Simulation summary

InCu3O2 [R-3m] (at 10 GPa) was studied in PBEsol, where its V/N equals 13.6 Å3/atom. Within r2SCAN, tetragonal ordered Sr$_{0.5}$Ca$_{0.5}$HfN$_{2}$ [No. 99] ((001) biaxial strain, ε = -0.8%) is found to have a lowest zone-centre optic mode frequency (negative when imaginary) of -45.56 1/cm, a ⟨ε$_{∞}$⟩ of 5.996, an orientationally averaged refractive index in the long-wavelength limit of 2.449 and a birefringence (n$_{e}$ − n$_{o}$) of 0.033. Hg2SnGeP4 [I-4] (on the lattice of Hg2SnSiP4) was studied in HSE06, where its calculated band gap E$_{g}$ equals 0.77 eV. Within WC, cubic Sc$_{2}$RuCo [No. 225] is found to have a mean Fermi velocity ⟨v$_{F}$⟩ of 5.310 10⁵ m/s.